With DFT-HSE06, we obtain for $\mathrm{V_{O}}$-$\mathrm{Ca_{Hf}}$ in monoclinic hafnia (P2$_1$/c) (charge +1, spin 1/2, on the O site with 3 Hf at a mean 2.08 Å, about C1 symmetry, nucleus: O with 3 Hf at 2.04 to 2.19 Å, 2.54 Å from the atom with the most spin) (remark: this charge is never the stable one) a principal ¹⁷O hyperfine value (smallest in size) of -2.54 MHz, a principal ¹⁷O hyperfine value (middle in size) of -3.10 MHz, a principal ¹⁷O hyperfine value (largest in size) of -50.2 MHz and a core-polarization part of the isotropic ¹⁷O hyperfine coupling of 13.3 MHz.